Calculated properties

When the Sb(Mo) defect in AlMoTiN in P63mc (1 out of 8) is calculated with HSEsol, the average DOS within approximately ±0.4 eV of the Fermi level is 0.421 states/eV per atom. We ran DFT-HSE06 on the Sb(Ge) defect (site 1 of 11) in SnGe11 in Pm (1 out of 44) (remark: doubtful: it includes the strain energy of another functional's geometry) and found that its ΔE_sub is 0.73 eV. When Ir6HfSi4 in P-6m2 is calculated with DFT-HSE06, the average DOS within approximately ±0.4 eV of the Fermi level is 0.279 states/eV per atom. When Zr4YN4 in I4/m is calculated with DFT-r2SCAN, the lattice constant a is 7.430 Å, the unit cell dimension c is 4.567 Å, the D_calc is 6.715 g/cc, the ⟨dNN⟩ is 2.234 Å and the shortest nearest-neighbor distance is 2.212 Å. When a (11-20) surface slab of Sc2AsSe (~10 Å thick ({110} of the parent cubic lattice), outermost Sc replaced by Lu) is calculated with DFT-PBEsol, the work function φ is 3.24 eV. We ran BEEF-vdW on the v(Mo)^0 defect in filled β-Mn-type Ni2Mo3N (24-atom host supercell) and found that its average DOS within approximately ±0.4 eV of the Fermi level is 0.804 states/eV per atom. When the O(N) defect in NbO-type tungsten mononitride (1 out of 12) is calculated with DFT-r2SCAN, the lattice constant a is 4.102 Å, the mean distance between the dopant and its 4 nearest neighbours is 2.116 Å and the ΔV_atom/V_atom is 0.085 %. When the B(Ga)^0 defect in Ga2Ru2YB in P4/mmm (24-atom host supercell) is calculated with DFT-HSE06, the average DOS within approximately ±0.4 eV of the Fermi level is 0.247 states/eV per atom. When a (101)-oriented MoTa4 surface in I4/mmm (9.5 Å thick layer) is calculated with r2SCAN+SOC, the calculated VBM–CBM gap is 0.00 eV. We ran DFT-r2SCAN on the v(N)^0 defect (site 1 of 2) in Al5N4As in Cm (30-atom host supercell) and found that its average DOS within approximately ±0.4 eV of the Fermi level is 0.088 states/eV per atom. We ran DFT-r2SCAN on ZnSnCdO3 in P21/m and found that its mean atomic volume is 14.0 Å³/atom. We ran MS-PBEl on the Fe(Zn) defect in silver tetraiodozincate in Pmn21 (1 out of 4) and found that its total magnetization of the cell is 4.001 Bohr magnetons and its largest single-site spin moment (m_max) is 3.445 Bohr magnetons. We ran DFT-PBEsol on the (110) surface of NaLi2Sb in Fm-3m (16.7 Å film) and found that its calculated direct band gap is 0.798 eV. When the Pd(Y)^0 defect in GaPdY2 in Fm-3m (32-atom host supercell) is calculated with DFT-r2SCAN, the average DOS within approximately ±0.4 eV of the Fermi level is 0.589 states/eV per atom. When a (110)-oriented BiCa2As surface in P4/mmm (5.0 Å thick layer) is calculated with HSEsol, the work function φ is 3.79 eV. We ran PBEsol+DMFT on NiRu3W4 in Fmmm and found that its calculated VBM–CBM gap is 0.00 eV. We ran DFT-r2SCAN on Ir4W3V in Imm2 (remark: doubtful: the cell and its end members may not have kept one structure) and found that its formation energy referenced to the Cmmm phases of VIr and WIr is 16.98 meV atom⁻¹. We ran r2SCAN+rVV10 on HfCu2Sr2Se5 in C2/m and found that its calculated largest spacing between adjacent energy levels near the Fermi level is 0.297 eV and its calculated electronic gap between occupied and empty levels is 0.297 eV. When AlGa4InN3As3 in P3 is calculated with BEEF-vdW, the mean atomic volume is 18.0 Å³/atom. When a neutral C vacancy (9-fold site) in ZrCoC in P-62m (27-atom cell) is calculated with DFT-HSE06, the average DOS within approximately ±0.4 eV of the Fermi level is 0.241 states/eV per atom, the degree of spin polarisation around EF is 19.43 %, the total magnetization of the cell is 11.16 Bohr magnetons and the largest single-site spin moment (m_max) is 1.588 Bohr magnetons. We ran r2SCAN+SOC on Al2AuPtCa in P4/nmm (remark: doubtful: it includes the strain energy of another functional's geometry) and found that its formation energy from the elements is -0.90 eV atom⁻¹. We ran SevenNet-l3i5 (machine-learned potential) on Al3CuCo in R3m (remark: without LO-TO splitting) and found that its ω_max(Γ) is 336 cm^-1. We ran DFT-r2SCAN on the v(Al)^0 defect (next to 6 Al and 8 Sc) in Al3IrSc4 in Pmmm (32-atom host supercell) and found that its average DOS within approximately ±0.4 eV of the Fermi level is 0.445 states/eV per atom. We ran DFT-r2SCAN on Sc substituting for In (site 2 of 2) in La9In3O2 in P-3m1 (1 in 6) and found that its average DOS within approximately ±0.4 eV of the Fermi level is 0.958 states/eV per atom.